Computed values

When niobium dioxide fluoride(111̄) surface in Cc is calculated with r2SCAN, the surface energy is 0.7 J/m².
We ran HSE06 with spin-orbit coupling, on the junction's k-mesh on BiSb₃S₆ in P2₁/m (donors: 5, acceptors: 5, bias: 0.3) and found that its computed junction material's electronic gap including spin–orbit effects is 1.54 eV.
We ran r2SCAN on Sc₃Fe in Cmcm and found that its principal plasma energy ratio ħω_p,mid/ħω_p,max is 0.83, its α_sol (flat surface) is 43 %, its T_vis (daylight, 200 nm thick film) is 0.00 %, its Q_LSP (−ε′/ε″) at 555 nm is 0.15, its optical reflectivity at a wavelength of 555 nm is 55 % and its polarised reflectance contrast ΔR at 555 nm is 7 points.
When Heusler Fe₂MnSi is calculated with r2SCAN, the computed bandgap energy is 0.0 eV.